DFT results

r²SCAN gives Be1 N4 Si2 Zn1(100) (I-4, tetragonal) (remark: on (100), nearest to Si and Zn) a barrier to splitting adsorbed H2 in r2SCAN of 0.60 eV, a barrier to splitting gaseous H2 in r2SCAN of 0.46 eV and a transition-state energy for splitting H2 in r2SCAN of 0.46 eV.

r²SCAN gives B2 Fe2 Ta1(112) (I4/mmm, tetragonal) (remark: on (112), next to Ta) a barrier to splitting adsorbed H2 in r2SCAN of 0.16 eV and a transition-state energy for splitting H2 in r2SCAN of -0.27 eV.

r²SCAN gives N1 Sc3 Zn1(100) (Pm-3m, cubic) (remark: on the Sc2N side of (100), next to Sc) a barrier to splitting adsorbed H2 in r2SCAN of 0.24 eV, an energy of H2's fragments side by side in r2SCAN of -2.11 eV and a transition-state energy for splitting H2 in r2SCAN of -0.07 eV.

r²SCAN gives Al1 As1(110) (remark: on (110), next to Al and As) a barrier to splitting adsorbed H2 in r2SCAN of 0.87 eV, a barrier to splitting gaseous H2 in r2SCAN of 0.812 eV, an energy of H2's fragments side by side in r2SCAN of -0.18 eV and a transition-state energy for splitting H2 in r2SCAN of 0.81 eV.

r²SCAN predicts that the (010) surface of Sc3GeSe2 (Immm) (remark: on (010), next to Ge and Sc) has a barrier to splitting adsorbed H2 in r2SCAN of 0.89 eV, a barrier to splitting gaseous H2 in r2SCAN of 0.705 eV, an energy of H2's fragments side by side in r2SCAN of 0.66 eV and a transition-state energy for splitting H2 in r2SCAN of 0.70 eV.

r²SCAN gives orthorhombic Sr2Ge(001) (Pnma, orthorhombic) (remark: on (001), nearest to Sr) a barrier to splitting adsorbed H2 in r2SCAN of 0.10 eV, a barrier to splitting gaseous H2 in r2SCAN of 0.04 eV and a transition-state energy for splitting H2 in r2SCAN of 0.04 eV.

r²SCAN predicts that hexagonal GdSi2(10-11) (remark: on (10−11), next to Gd and Si) has a barrier to splitting adsorbed H2 in r2SCAN of 1.06 eV, a barrier to splitting gaseous H2 in r2SCAN of 0.913 eV, an energy of H2's fragments side by side in r2SCAN of 0.31 eV and a transition-state energy for splitting H2 in r2SCAN of 0.91 eV.

r²SCAN gives Ge4 Y3(010) (Cmcm, orthorhombic) (remark: on (010), next to Ge and Y) a barrier to splitting adsorbed H2 in r2SCAN of 0.54 eV, a barrier to splitting gaseous H2 in r2SCAN of 0.323 eV, an energy of H2's fragments side by side in r2SCAN of 0.28 eV and a transition-state energy for splitting H2 in r2SCAN of 0.32 eV.